[r²SCAN] Y2Au2Ga3 in No. 12, Mössbauer hyperfine parameters of 197Au: electric quadrupole splitting at the gold nucleus = -2.07 mm/s, electric field gradient Vzz at Au = -17.0 ×10²¹ V/m², ηQ(Au) = 0.96
[r²SCAN] AgAuIn4 in No. 123, Mössbauer hyperfine parameters of 197Au: electric quadrupole splitting at the gold nucleus = 0.19 mm/s, electric field gradient Vzz at Au = 1.82 ×10²¹ V/m², ηQ(Au) = 0.00
[r²SCAN] Zr2NiIr in Pmn21, 193Ir Mössbauer spectrum: electric quadrupole splitting at the iridium nucleus = 3.62 mm/s, electric field gradient Vzz at Ir = 22.0 ×10²¹ V/m², ηQ(Ir) = 0.64
[r²SCAN] La3Ir2Ga4 in C2/m, 193Ir Mössbauer spectrum: electric quadrupole splitting at the iridium nucleus = 6.24 mm/s, electric field gradient Vzz at Ir = 38.2 ×10²¹ V/m², ηQ(Ir) = 0.60
[r²SCAN] LaY2Au2 in No. 127, Mössbauer hyperfine parameters of 197Au: electric quadrupole splitting at the gold nucleus = -2.39 mm/s, electric field gradient Vzz at Au = -22.1 ×10²¹ V/m², ηQ(Au) = 0.33
[r²SCAN] Y2Pt2Au in P4/mbm, 197Au Mössbauer spectrum: electric quadrupole splitting at the gold nucleus = 2.94 mm/s, electric field gradient Vzz at Au = 27.7 ×10²¹ V/m², ηQ(Au) = 0.00
[r²SCAN] CaIrGa4 in No. 63, Mössbauer hyperfine parameters of 193Ir: electric quadrupole splitting at the iridium nucleus = 1.95 mm/s, electric field gradient Vzz at Ir = 11.5 ×10²¹ V/m², ηQ(Ir) = 0.78
[r²SCAN] Mg3RhAu2 in No. 123, Mössbauer hyperfine parameters of 197Au: electric quadrupole splitting at the gold nucleus = -0.69 mm/s, electric field gradient Vzz at Au = -6.50 ×10²¹ V/m², ηQ(Au) = 0.00
[r2SCAN+rVV10] GdAuSnTe3 in No. 63, Mössbauer hyperfine parameters of 197Au: electric quadrupole splitting at the gold nucleus = 0.49 mm/s, electric field gradient Vzz at Au = 4.47 ×10²¹ V/m², ηQ(Au) = 0.51
[r²SCAN] Mg7Ir2Au2 in No. 2, Mössbauer hyperfine parameters of 193Ir: electric quadrupole splitting at the iridium nucleus = -0.80 mm/s, electric field gradient Vzz at Ir = -4.65 ×10²¹ V/m², ηQ(Ir) = 0.87
[r²SCAN] Au3Sb in No. 221, Mössbauer hyperfine parameters of 197Au: electric quadrupole splitting at the gold nucleus = -0.63 mm/s, electric field gradient Vzz at Au = -5.90 ×10²¹ V/m², ηQ(Au) = 0.00
[r²SCAN] SrBi2IrO6 in No. 14, Mössbauer hyperfine parameters of 193Ir: electric quadrupole splitting at the iridium nucleus = -3.38 mm/s, electric field gradient Vzz at Ir = -21.8 ×10²¹ V/m², ηQ(Ir) = 0.20
[r²SCAN] Pd8AuIn2 in No. 12, Mössbauer hyperfine parameters of 197Au: electric quadrupole splitting at the gold nucleus = 0.26 mm/s, electric field gradient Vzz at Au = 2.18 ×10²¹ V/m², ηQ(Au) = 0.88
[r²SCAN] Sc3Mg3PdAu2 in No. 189, Mössbauer hyperfine parameters of 197Au: electric quadrupole splitting at the gold nucleus = 1.46 mm/s, electric field gradient Vzz at Au = 13.8 ×10²¹ V/m², ηQ(Au) = 0.00
[r²SCAN] Ca2RuIrSi2 in P-4m2, 193Ir Mössbauer spectrum: electric quadrupole splitting at the iridium nucleus = 3.25 mm/s, electric field gradient Vzz at Ir = 21.1 ×10²¹ V/m², ηQ(Ir) = 0.00
[r²SCAN] Mg2RhIrO6 in No. 146, Mössbauer hyperfine parameters of 193Ir: electric quadrupole splitting at the iridium nucleus = 2.25 mm/s, electric field gradient Vzz at Ir = 14.6 ×10²¹ V/m², ηQ(Ir) = 0.00
[r²SCAN] LaAu2Zn3 in P6/mmm, 197Au Mössbauer spectrum: electric quadrupole splitting at the gold nucleus = -1.81 mm/s, electric field gradient Vzz at Au = -17.0 ×10²¹ V/m², ηQ(Au) = 0.00
[r²SCAN] Zr4IrCu in No. 123, Mössbauer hyperfine parameters of 193Ir: electric quadrupole splitting at the iridium nucleus = -1.56 mm/s, electric field gradient Vzz at Ir = -10.1 ×10²¹ V/m², ηQ(Ir) = 0.00
[r²SCAN] YbIrGe in No. 62, Mössbauer hyperfine parameters of 193Ir: electric quadrupole splitting at the iridium nucleus = -1.47 mm/s, electric field gradient Vzz at Ir = -8.57 ×10²¹ V/m², ηQ(Ir) = 0.86
[r²SCAN] Au4InSn12 in No. 204, Mössbauer hyperfine parameters of 197Au: electric quadrupole splitting at the gold nucleus = 0.88 mm/s, electric field gradient Vzz at Au = 8.27 ×10²¹ V/m², ηQ(Au) = 0.00
[r²SCAN] Zr4Co3Ir in No. 47, Mössbauer hyperfine parameters of 193Ir: electric quadrupole splitting at the iridium nucleus = 2.40 mm/s, electric field gradient Vzz at Ir = 15.3 ×10²¹ V/m², ηQ(Ir) = 0.28
[r²SCAN] Pt5Cu6Au in Cmmm, 197Au Mössbauer spectrum: electric quadrupole splitting at the gold nucleus = 1.27 mm/s, electric field gradient Vzz at Au = 11.9 ×10²¹ V/m², ηQ(Au) = 0.18
[r²SCAN] VNi6Ir2 in No. 12, Mössbauer hyperfine parameters of 193Ir: electric quadrupole splitting at the iridium nucleus = -1.48 mm/s, electric field gradient Vzz at Ir = -9.40 ×10²¹ V/m², ηQ(Ir) = 0.33
[r²SCAN] SrIrCuSi2 in No. 119, Mössbauer hyperfine parameters of 193Ir: electric quadrupole splitting at the iridium nucleus = -2.11 mm/s, electric field gradient Vzz at Ir = -13.7 ×10²¹ V/m², ηQ(Ir) = 0.00